First-principles data

Compound, Space group, Theory, Remark, Epl of the lowest plasmon mode (best-conducting or average polarization) [eV]
Al8Se, I4/mmm, "r²SCAN, for the best-conducting or the mean polarisation", -, 16.61
Sr-Nd-Pt compound SrNdPt4, F-43m, "r²SCAN, for the best-conducting or the mean polarisation", above a zero of ε1 at 0.82 eV that is too damped to count, 12.11